Calculated properties

formula & case & functional & remark & Bader charge of Ni (ground state) [e] & Bader charge of Ni (with the core hole, counting its charge) [e] \\
\hline
bare NiAl(110) surface & surface Ni atom (bonded to 6 Al and 4 Ni, and to C of the adsorbate; level with the adsorbate-free surface's top heavy atom) beside reacted Cr(CO)6 (split into C5CrO5 (on Al and Ni) and CO (on Ni)), adsorbed at a surface density of 1.08 × 10¹⁴ per cm² & r2SCAN on r2SCAN+rVV10 geometries & other products may be lower & -1.31 & -0.63 \\
clean NiSi(010) (Pnma setting, b the shortest axis) & surface Ni atom (bonded to 3 Si, and to N of the adsorbate; 0.2 Å above the adsorbate-free surface's top heavy atom) beside reacted NF3 (split into N (on Ni and Si) and 3 × F (on Si)), adsorbed at a surface density of 0.89 × 10¹⁴ per cm² & r2SCAN on r2SCAN+rVV10 geometries & the thin slab distorts; the surface is metastable, as it has a lower form; other products may be lower & -0.02 & 0.22 \\